Simulation summary

GAM run on La2Y2Sn2O in I4/mmm finished: density of states N(E) averaged over approximately E_F ± 0.4 eV = 1.012 states/eV per atom
LDA run on HfTaB4 in P6/mmm finished: density of states N(E) averaged over approximately E_F ± 0.4 eV = 0.230 states/eV per atom
GGA-PBEsol run on Fe8Ir in I4/mmm finished: compression modulus = 214 GPa
HSE run on ScSe2 in C2/m, (001) surface, 10.4 Å film finished: theoretical E_g (direct) = 1.991 eV